Simulation summary

[RPBE ΔSCF on r²SCAN+rVV10 geometries] clean W(110), surface W atom (bonded to 10 W, and to 2 C of the adsorbate; 0.1 Å above the adsorbate-free surface's top heavy atom) beside intact adsorbed 1,3-dimethylimidazol-2-ylidene, adsorption density 0.88 nm⁻² (remark: its lab check passed, but had no case like this): binding energy of the W 4f7/2 photoemission line (zero at the Fermi level, calibrated using one measured line) = 31.28 eV, W 4f7/2 binding energy shift relative to the substrate peak = -0.11 eV
[LAK ΔSCF on r²SCAN geometries] amorphous HfO2 film with W(110) top and bottom electrodes and 6.2 × 10¹⁴ cm⁻² of extra oxygen, W atom (bonded to 1 O at 2.10 Å and 9 W at 2.57 to 3.15 Å; in the electrode's outer plane) in a stack (remark: atoms' shifts narrowly missed their lab check; one small model of the interface; the stack has a lower, rebuilt form): tungsten 4f7/2 photoelectron binding energy Eb below the Fermi level, calibrated to one experimental reference line = 30.85 eV, W 4f core-level shift relative to the mean binding energy inside the electrode = -0.31 eV
[LAK ΔSCF on r²SCAN geometries] amorphous Al2O3 film with W(110) top and bottom electrodes and 6.2 × 10¹⁴ cm⁻² of extra oxygen, W atom (bonded to 14 W at 2.71 to 3.20 Å; 4.4 Å into the electrode from the electrode's outer plane) in a stack (remark: atoms' shifts narrowly missed their lab check; one small model of the interface; the stack has a lower, rebuilt form): tungsten 4f7/2 photoelectron binding energy Eb below the Fermi level, calibrated to one experimental reference line = 31.20 eV, W 4f core-level shift relative to the mean binding energy inside the electrode = 0.01 eV